Calculated properties

Bi4SeTe5 (R-3m), +1.6% uniaxial strain along [1-100]
functional: DFT-LDA
remark: without LO-TO splitting
highest-frequency Γ mode without LO–TO splitting: 148 cm-1